DFT results

| crystal | system | functional | remark | magnetic moment summed over the atomic spheres of the HfCl4 at 305.03 fs [Bohr magnetons] |
|---|---|---|---|---|
| amorphous HfO2 with 6.7 OH per 100 Å², then with 6.7 OH per 100 Å² replaced by Cl | recoil ejection of HfCl4 from the surface, kick along the outward normal to the group HfCl4 as a whole with ligands that it shared with its neighbours, which has 2 Hf-O and 4 Cl-Hf bonds to the surface and whose Hf lies 2.37 Å below the highest atom, 1.19 nm² cell at 0 K, one trajectory after a recoil of 11.8 eV | r2SCAN molecular dynamics | a learned potential made the glass | 0.00 |